First-principles data

baddeleyite-type hafnia, Ti in an interstitial position (Ti$_{i}$), charge +3, spin 1/2, about C1 symmetry, nucleus: Hf with 7 O at 2.02 to 2.27 Å and 1 Ti at 2.69 Å, 2.69 Å from the atom with the most spin
functional: hybrid DFT (HSE06)
Voronoi atomic spin population ρ: 0.035 electrons
PAW-sphere p spin population of the atom: 0.001 electrons
d-orbital spin population in the atom's PAW sphere: 0.026 electrons

diamond cubic Si [Fd-3m], interstitial Tc, charge -1, spin 1, about Td symmetry, nucleus: Si with 4 Si at 2.31 to 2.38 Å and 1 Tc at 2.46 Å, 2.46 Å from the atom with the most spin, mean of 4 alike
functional: hybrid DFT (HSE06)
remark: sensitive to the k-mesh
Voronoi atomic spin population ρ: 0.142 electrons
net s-electron spin within the atom's projector augmented-wave sphere: 0.002 electrons
PAW-sphere p spin population of the atom: 0.051 electrons

beta-Si3N4 [P63/m], Zn on Si's site, charge 0, spin 1, about Cs symmetry, nucleus: Zn with 4 N at 1.89 to 1.99 Å, part of the defect, 1.95 Å from the atom with the most spin
functional: hybrid DFT (HSE06)
Voronoi atomic spin population ρ: 0.024 electrons
net s-electron spin within the atom's projector augmented-wave sphere: -0.009 electrons
PAW-sphere p spin population of the atom: -0.011 electrons
d-orbital spin population in the atom's PAW sphere: 0.044 electrons

quartz (silica) [P3$_2$21, no. 154], Al substitutional on Si (Al$_{Si}$), charge +1, spin 1, about C2 symmetry, nucleus: Si with 4 O at 1.59 to 1.69 Å, 1.69 Å from the atom with the most spin, mean of 2 alike
functional: PBEsol on HSE06 geometries
remark: HSE06, which gave the structure, may spread the hole too far
Voronoi atomic spin population ρ: -0.008 electrons

4H-silicon carbide, C vacancy defect (Vac$_{C}$), 4H polytype, charge -1, spin 1/2, on the quasi-cubic site of C, about Cs symmetry, nucleus: Si with 3 C at 1.95 to 2.07 Å and 1 Si at 2.55 Å, 2.77 Å from the atom with the most spin
functional: DD-PBE0 on HSE06 geometries
Voronoi atomic spin population ρ: 0.108 electrons